Calculations on a Mo dopant on a vanadium site (Mo_V) in brannerite-type zinc metavanadate with r2SCAN with HSE06 band edges (remark: further charges may be stable) yield a (1+/0) donor level above the valence band of 3.18 eV and a (1+/0) donor level below the conduction band of 0.64 eV.
With DD-RSH-CAM, we obtain for As on the Ga site (As_Ga) in CuAu-ordered GaAlAs2 a (2+/1+) double donor level above the valence band of 0.61 eV, a (2+/1+) double donor level below the conduction band of 1.41 eV, a (1+/0) donor level above the valence band of 1.00 eV and a (1+/0) donor level below the conduction band of 1.01 eV.
With r2SCAN with HSE06 band edges, we obtain for a Cr dopant on a Zn site (Cr_Zn) in Ba2ZnO3 [C2/c, #15] a (4+/3+) transition level above the valence band of 0.21 eV, a (4+/3+) transition level below the conduction band of 4.20 eV, a (3+/2+) triple donor level above the valence band of 0.93 eV, a (3+/2+) triple donor level below the conduction band of 3.48 eV, a (2+/1+) double donor level above the valence band of 2.62 eV and a (2+/1+) double donor level below the conduction band of 1.79 eV.
With r2SCAN with HSE06 band edges, we obtain for a Fe vacancy defect (Vac_Fe) in cubic iron diselenide (remark: further charges may be stable) a (1+/0) donor level above the valence band of 1.32 eV, a (1+/0) donor level below the conduction band of 0.26 eV, a (0/1-) acceptor level above the valence band of 1.44 eV, a (0/1-) acceptor level below the conduction band of 0.14 eV, a (1-/2-) double acceptor level above the valence band of 1.52 eV and a (1-/2-) double acceptor level below the conduction band of 0.07 eV.
With r2SCAN with HSE06 band edges, we obtain for Ba vacancy in BaZn2(PO4)2 [P21/c] (remark: further charges may be stable) a (1-/2-) double acceptor level above the valence band of 2.29 eV and a (1-/2-) double acceptor level below the conduction band of 3.83 eV.
With DD-RSH-CAM, we obtain for a N dopant on a Se site (N_Se) in Cu2CdGeSeS3 [Cm, #8] a (0/1-) acceptor level above the valence band of 1.10 eV and a (0/1-) acceptor level below the conduction band of 0.77 eV.
With HSE, we obtain for a Pt dopant on a Ga site (Pt_Ga) in monoclinic gallium sesquioxide (crystallographic site 4i, (x, y, z) = (0.34, 0, 0.19)) (remark: further charges may be stable) a (2+/1+) double donor level above the valence band of 0.05 eV, a (2+/1+) double donor level below the conduction band of 4.16 eV, a (1+/0) donor level above the valence band of 3.48 eV, a (1+/0) donor level below the conduction band of 0.72 eV, a (0/1-) acceptor level above the valence band of 4.08 eV and a (0/1-) acceptor level below the conduction band of 0.13 eV.
Calculations on a N vacancy defect (Vac_N) in Sr3P6O6N8 [P-3, #147] (on the 6g position, fractional coordinates 0.03, 0.33, 0.39) with r2SCAN with HSE06 band edges (remark: further charges may be stable) yield a (1+/1-) transition level above the valence band of 3.15 eV, a (1+/1-) transition level below the conduction band of 2.87 eV, a (1-/2-) double acceptor level above the valence band of 4.41 eV, a (1-/2-) double acceptor level below the conduction band of 1.60 eV, a (2-/3-) triple acceptor level above the valence band of 5.01 eV and a (2-/3-) triple acceptor level below the conduction band of 1.00 eV.
Calculations on an interstitial Cl atom (Cl_i) in hafnon (hafnium(IV) silicate) with r2SCAN with HSE06 band edges yield a (1+/1-) transition level above the valence band of 2.62 eV and a (1+/1-) transition level below the conduction band of 4.62 eV.
With r2SCAN+rVV10 with HSE06 band edges, we obtain for a Sn dopant on a Sb site (Sn_Sb) in Ba2AgSb [Fm-3m, #225] a (0/1-) acceptor level above the valence band of 0.00 eV and a (0/1-) acceptor level below the conduction band of 0.47 eV.
With r2SCAN with HSE06 band edges, we obtain for Ge on the Be site (Ge_Be) in Ag2BeGeS4 [I-4, #82] (remark: further charges may be stable) a (2+/0) transition level above the valence band of 1.24 eV, a (2+/0) transition level below the conduction band of 1.42 eV, a (0/2-) transition level above the valence band of 2.58 eV and a (0/2-) transition level below the conduction band of 0.08 eV.
Calculations on the Sn-Al pair (Sn_Si–Al_Si) in diamond cubic elemental silicon [Fd-3m, #227] with r²SCAN (remark: Al_Si–Sn_Si(0) may not be converged) yield a (0/1-) acceptor level above the valence band of 0.13 eV.